Simulation summary

compound, space group, system, functional, remark, result
polar orthorhombic (Pca21) Hf0.75Zr0.25O2 with uncompensated vacancies on 6.25% of the O sites, -, "stress-free, one quasi-random Hf24Zr8O60 cell, single domain, axis 1 the long one and 3 along the polarization as counted from fluorite", DFT-r2SCAN, not checked against measurements, piezoelectric modulus e33 -1.64 C m⁻²; piezoelectric modulus e31 -1.37 C m⁻²; piezoelectric modulus e32 -1.39 C m⁻²; piezoelectric modulus e15 -0.15 C m⁻²; piezoelectric modulus e24 0.62 C m⁻²
the reaction NH* → H* + N* on Al/Co-terminated CoAl(110), -, -, harmonic transition-state theory on r2SCAN+rVV10//rev-vdW-DF2, the same calculation in rev-vdW-DF2 missed its lab check on barriers; the slab's lower magnetic state isn't used, "log10(k1/s⁻¹), forward step, T = 200 °C -0.6; log10(k1/s⁻¹), forward step, T = 300 °C 1.9; log10(k1/s⁻¹), forward step, T = 400 °C 3.7; log10 of the backward rate constant in site⁻¹ s⁻¹ at 300 °C and unit coverages -2.0"
low-density a-InGaZnO₄ (ρ = 5.53 g/cm³), -, "In atom (bonded to 6 O; to 5 O without the defect; 2.50 Å from the defect) at interstitial H (charge -1; as a hydroxyl; nearest metals In at 2.5 Å, Ga at 2.5 Å, Ga at 2.6 Å, Zn at 2.6 Å and In at 3.1 Å)", LAK on r2SCAN geometries, "such values missed their lab check, which had only other elements; a learned potential made the glass; metals trap two of the electrons, and in HSE06 such forms are almost never as stable as charge +1; includes a lasting rearrangement of the glass", QCC C_Q for In-115 176 MHz
cyclo[C(CHCH3)CHCHCHCH] adsorbed on Ru(10-11), -, -, detailed balance with unit sticking on r2SCAN+rVV10//rev-vdW-DF2, the same calculation in rev-vdW-DF2 missed its lab check on binding energies, log10(k_des/s⁻¹) at 200 °C -28.8; log10(k_des/s⁻¹) at 300 °C -20.4; log10(k_des/s⁻¹) at 400 °C -14.6
the reaction cyclo[C(CH2CH3)(SiH2)CHCHCHCH]* → (EtCp)* + SiH2* on Si-terminated IrSi(011) (axes b < a < c), -, -, optB88-vdW//rev-vdW-DF2, not checked against measurements, ΔE_rxn (species adsorbed separately) 0.00 eV
substrate-free film of 6 cation layers cut parallel to (0001) from a wurtzite-type GaN crystal (P63mc), -, "(2×2) cell, Cl⁻(ads) on the + face, H⁺(ads) on the − face, 3 of each per 35 Å²", PBEsol on r2SCAN+rVV10 geometries, not checked against measurements; sensitive to the arrangement of H, vacuum-level shift on going from the negatively to the positively polarised face 3.58 eV
ZnS, P63mc, "inversion domain boundary of the type IDB* on (11-20), after sliding sideways from the ideal structure", DFT-r2SCAN, not checked against measurements, fault energy per unit area 182 mJ/m²
"4H-SiC(0001), with one H on each top Si atom", -, "etch step (*C)3SiH + Br(g) → (*C)3Si• + HBr(g) (Br• taking H), 0.98 nm² cell", r2SCAN+rVV10, not checked against measurements; on the hexagonally stacked one of this polytype's two terraces; without the halogen atom's spin-orbit coupling, adsorption energy of the pre-reaction complex (negative if exothermic) -0.58 eV; E(separated products) − E(separated reactants) -0.07 eV